DFT results

With hybrid DFT (HSE06), we obtain for Ti3C2Ge (P63/mmc) a density of electronic states g(E) within roughly 0.4 eV on either side of the Fermi level of 0.256 states/eV per atom. With HSE12s+SOC, we obtain for Nb2O3 (No. 15) a density of electronic states g(E) within roughly 0.2 eV on either side of the Fermi level of 0.165 states/eV per atom. With DFT-PBEsol, we obtain for Pb4SSe3 (No. 47) a lowest Γ-point phonon frequency excluding acoustic modes (imaginary reported as negative) of 22.45 cm⁻¹. Calculations on alpha-SnS (+2% axial strain in the [001] direction) with DFT (r2SCAN) yield an E_strain of 0.497 meV per atom and an axial stress under uniaxial loading (tensile positive) of 0.295 GPa. With PET-OMat-S (machine-learned potential), we obtain for Rh3Ni2 (No. 12) (remark: without LO-TO splitting) a highest Γ-point phonon frequency of 232 cm⁻¹. Calculations on In2IClBr4 (No. 1) with r²SCANh+SOC yield a computed min. direct gap of 3.331 eV. Calculations on Pt2B (No. 194) ((0001) in-plane biaxial strain of +1.5%) with DFT (r2SCAN) (remark: without LO-TO splitting) yield a highest Γ-point phonon frequency of 479 cm⁻¹. Calculations on Sc2Se3 (No. 62) with AM05 yield an atomic volume of 20.5 Å³ per atom. Calculations on Ba2SrCa (No. 44) with DFT (r2SCAN) yield a computed bandgap of 0.00 eV. With DFT-PBEsol, we obtain for MgZnCdS3 (P1) an atomic volume of 22.0 Å³ per atom. Calculations on Sc2TiInO (No. 123) (constrained to the Sc2TiAlO lattice) with DFT (LDA) yield a total magnetic moment per atom of 0.00 μB per atom. With DFT (r2SCAN), we obtain for TiPdPb (No. 216) (constrained to the TiPdSn lattice) an average nearest-neighbor distance ⟨dNN⟩ of 2.674 Å and a mean bond length between the Pb site and its 4 nearest neighbours of 2.674 Å. With LAK, we obtain for HgCd4Se4Te (No. 44) (remark: doubtful: it includes the strain energy of another functional's geometry) a formation enthalpy of -0.62 eV per atom. With DFT-PBEsol, we obtain for B3N2P (I-4m2) a bulk elastic modulus of 275 GPa. Calculations on Au3C (No. 166) with r²SCAN+rVV10 yield a density of electronic states g(E) within roughly 0.4 eV on either side of the Fermi level of 0.429 states/eV per atom. With hybrid DFT (HSE06), we obtain for Zr3Pd4Bi3As (I222) a computed bandgap of 0.55 eV.